DFT results

r²SCAN+rVV10 run on free-standing ZrO2 slab (parent phase: tetragonal P42/nmc, orientation: (001), cation layers: 6), indices based on a 3.6 × 3.6 × 5.2 Å unit cell, +3% in-plane biaxial strain, no adsorbates, symmetry imposed (remark: not checked against measurements; keeps its phase only while its symmetry is held) finished: spacing between cation layers 1 and 2 (counted from the surface, mean of both faces) = 2.609 Å, spacing between cation layers 2 and 3 (counted from the surface, mean of both faces) = 2.600 Å, spacing between cation layers 3 and 4 (counted from the surface, mean of both faces) = 2.592 Å